Calculated properties

[r²SCAN+U] CoPtRuO6 (P-31c): DOS at EF with SOC = 0.56 per eV per atom